Compound & Case & Method & Remark & Result \\
\hline
Ru (0001), bare & reaction Ru(dmpd)2 → C14H21Ru* + H* (by C-H scission; Ru(dmpd)2 = bis(2,4-dimethylpentadienyl)ruthenium) at a full inhibitor layer of acetylacetone (enol) (bound by Hacac → C5H7O2* + ½ H2; 2.5 per nm²), 1.57 nm² cell & rev-vdW-DF2//r2SCAN+rVV10 & not checked against measurements; an unconfirmed saddle; the inhibitors move aside, over an unknown barrier & transition-state energy referenced to the reactants at infinite separation 0.64 eV; activation energy from the adsorbed state 1.37 eV; inhibitor-induced shift in transition-state energy (inhibited minus uninhibited surface, each at its best site) 3.60 eV \\
amorphous SiO$_2$ surface bearing 4.1 OH groups per nm² & reaction O-H* + HfCp(NMe2)3 → O-Hf(C5H5)(NMe2)2* + HNMe2 (HfCp(NMe2)3 = (cyclopentadienyl)tris(dimethylamido)hafnium) at a full inhibitor layer of acetic acid (bound by AcOH + OH* → C2H3O2* + H2O; 3.4 per nm²), 1.45 nm² cell & HSE06-D3(BJ)//r2SCAN+rVV10 & not checked against measurements; an unconfirmed saddle; one patch of a glass that a learned potential made; the slab has a lower form & transition-state energy referenced to the reactants at infinite separation 0.02 eV; activation energy from the adsorbed state 0.83 eV; inhibitor-induced shift in transition-state energy (inhibited minus uninhibited surface, each at its best site) 1.68 eV \\
bare amorphous HfO2 & reaction [C2H6N]* + MoCl5 → Cl* + [C2H6N]MoCl4* at a full inhibitor layer of (dimethylamino)trimethylsilane (bound by SiMe3(NMe2) → SiC3H9* + C2H6N*; 0.8 per nm²), 1.19 nm² cell & optB88-vdW//r2SCAN+rVV10 & not checked against measurements; from a constrained structure, not a true saddle; one patch of a glass that a learned potential made; the true top may be higher & transition-state energy referenced to the reactants at infinite separation -1.20 eV; activation energy from the adsorbed state 1.82 eV \\
amorphous Ta$_2$O$_5$ surface bearing 4.7 OH groups per nm² & reaction O-H* + MoCl5 → O-MoCl4* + HCl, 1.27 nm² cell & optB88-vdW//r2SCAN+rVV10 & r2SCAN+rVV10 missed its lab check on barriers; a higher saddle may lie on the way; one patch of a glass that a learned potential made; other bonds change too; the slab has a lower form & transition-state energy referenced to the reactants at infinite separation -2.11 eV \\
amorphous Al$_2$O$_3$ surface bearing 7.2 OH groups per nm² & reaction O-H* + MoO2Cl2 → O-MoO2Cl* + HCl at a full inhibitor layer of butyltrihydroxysilane (bound by Si(nBu)(OH)3 + OH* → SiC4H11O3* + H2O; 3.6 per nm²), less one molecule per cell,, 1.11 nm² cell & HSE06-D3(BJ)//r2SCAN+rVV10 & not checked against measurements; an unconfirmed saddle; one patch of a glass that a learned potential made; the slab has a lower form & transition-state energy referenced to the reactants at infinite separation -0.95 eV; activation energy from the adsorbed state 0.12 eV \\
Si$_{28}$B$_6$P$_4$O$_{75}$ model of BPSG with three B and two P for every 14 Si & reaction P=O + NH3 → P(NH2)-OH of one molecule with one P=O bond, at one 1.45 Å bond picked for a low transition state, with the attacked P bonded to O at 1.45, O at 1.56, O at 1.57 and O at 1.58 Å, and the double bond's O to P at 1.45 Å, the 2nd of 2 such & r2SCAN on r2SCAN+rVV10 geometries & barely checked against measurements; the glass is a bond-switching model; probably about 0.2 eV too low, to judge by coupled cluster on molecules & transition state energy E$_{TS}$ (referenced to the free gas and pristine glass) 1.17 eV; reaction barrier measured from the molecule's most stable state beside the bond 1.41 eV \\
amorphous TiO2 with 4.1 OH per nm² & reaction O-H* + Hf(NMe2)4 → O-Hf(NMe2)3* + HNMe2 (Hf(NMe2)4 = tetrakis(dimethylamido)hafnium) at a full inhibitor layer of pyridine (bound by pyridine + H* → C5H6N*; 1.4 per nm²), less one molecule per cell,, 1.46 nm² cell & optB88-vdW//r2SCAN+rVV10 & not checked against measurements; from a constrained structure, not a true saddle; one patch of a glass that a learned potential made & transition-state energy referenced to the reactants at infinite separation -2.24 eV; activation energy from the adsorbed state 0.02 eV; inhibitor-induced shift in transition-state energy (inhibited minus uninhibited surface, each at its best site) -0.07 eV \\
W (110), bare & reaction [C5H4N]* + Mo(NtBu)2(NMe2)2 → NMe2* + [C5H4N]Mo(NtBu)2(NMe2)* (Mo(NtBu)2(NMe2)2 = bis(tert-butylimido)bis(dimethylamido)molybdenum) at a full inhibitor layer of pyridine (bound by pyridine → C5H4N* + ½ H2; 4.7 per nm²), less one molecule per cell,, 1.48 nm² cell & r2SCAN+rVV10 & not checked against measurements & transition-state energy referenced to the reactants at infinite separation 1.44 eV; activation energy from the adsorbed state 2.67 eV; ΔE$_r$ for forming the adsorbed products from the non-interacting reactants 0.41 eV \\
a-Si$_3$N$_4$ with 4.3 NH$_2$/nm² and 4.3 NH/nm² & reaction N-H* + Ru(tmm)(CO)3 → N-Ru(CO)3(tmm·H)* (Ru(tmm)(CO)3 = tricarbonyl(trimethylenemethane)ruthenium) at a full inhibitor layer of methanesulfonic acid (bound by MeSO3H + NH2* → CH3SO3* + NH3; 3.4 per nm²), less one molecule per cell,, 1.16 nm² cell & HSE06-D3(BJ)//r2SCAN+rVV10 & not checked against measurements; its edge-sharing tetrahedra may be unusually reactive; one patch of a glass that a learned potential made; the slab has a lower form & transition-state energy referenced to the reactants at infinite separation 1.31 eV; activation energy from the adsorbed state 2.02 eV; inhibitor-induced shift in transition-state energy (inhibited minus uninhibited surface, each at its best site) 0.96 eV; ΔE$_r$ for forming the adsorbed products from the non-interacting reactants 0.69 eV \\
Mo (110), bare & reaction MoOCl4 → MoOCl3* + Cl* at a full inhibitor layer of acetic acid (bound by AcOH → C2H3O* + O* + ½ H2; 3.9 per nm²), 1.54 nm² cell & rev-vdW-DF2//r2SCAN+rVV10 & not checked against measurements; from a constrained structure, not a true saddle & transition-state energy referenced to the reactants at infinite separation -1.60 eV \\
amorphous WO3 with 4.1 OH per nm² (a model of tungsten's native oxide) & reaction O-[C5H13O2Si]* + Hf(NMe2)4 → O-Hf(NMe2)3* + [C5H13O2Si]NMe2 (Hf(NMe2)4 = tetrakis(dimethylamido)hafnium) at a full inhibitor layer of trimethoxy(propyl)silane (bound by Si(nPr)(OMe)3 + H* → SiC5H13O2* + CH4O; 2.0 per nm²), 1.46 nm² cell & optB88-vdW//r2SCAN+rVV10 & not checked against measurements; from a constrained structure, not a true saddle; one patch of a glass that a learned potential made & transition-state energy referenced to the reactants at infinite separation 1.37 eV \\
clean (100)-oriented TiN surface & reaction [C2H3O2]* + MoOF4 → F* + [C2H3O2]MoOF3* at a full inhibitor layer of acetic acid (bound by AcOH → C2H3O2* + ½ H2; 5.6 per nm²), 1.78 nm² cell & r2SCAN+rVV10 & not checked against measurements & transition-state energy referenced to the reactants at infinite separation -0.75 eV; ΔE$_r$ for forming the adsorbed products from the non-interacting reactants -1.45 eV \\
native copper oxide modeled as Cu$_2$O(100) with 5.6 bridging OH nm⁻² & reaction Ru(cymene)(chd) → C16H21Ru* + H* (by C-H scission; Ru(cymene)(chd) = (1,3-cyclohexadiene)(p-cymene)ruthenium), 1.43 nm² cell & rev-vdW-DF2//r2SCAN+rVV10 & r2SCAN+rVV10 missed its lab check on barriers; a lower path may exist & transition-state energy referenced to the reactants at infinite separation 0.52 eV \\
Cu (111), bare & reaction HfCl4 → HfCl3* + Cl* at a full inhibitor layer of 2,2,6,6-tetramethyl-3,5-heptanedione (enol) (bound by Hthd → C11H19O2* + ½ H2; 1.3 per nm²), 1.48 nm² cell & optB88-vdW//r2SCAN+rVV10 & not checked against measurements; an unconfirmed saddle; includes a rearrangement of the surface; the inhibitors move aside, over an unknown barrier & transition-state energy referenced to the reactants at infinite separation -2.37 eV; inhibitor-induced shift in transition-state energy (inhibited minus uninhibited surface, each at its best site) -1.66 eV \\
amorphous carbon-doped silicon oxide (SiCOH) with a methyl/Si molar ratio of two thirds (represented by Si$_{27}$C$_{18}$O$_{45}$H$_{54}$) & reaction Si-CH3 + H2O → Si-OH + CH4 of one molecule with one Si-CH3 bond, at one 1.83 Å bond picked for a low transition state, with the attacked Si bonded to 3 O and 1 C, and the leaving C to 3 H and 1 Si at angles of 111°, 111° and 111° to the bond & r2SCAN+rVV10 & barely checked against measurements; the glass is a bond-switching model; probably about 0.2 eV too low, to judge by coupled cluster on molecules & transition state energy E$_{TS}$ (referenced to the free gas and pristine glass) 1.53 eV; reaction barrier measured from the molecule's most stable state beside the bond 1.95 eV \\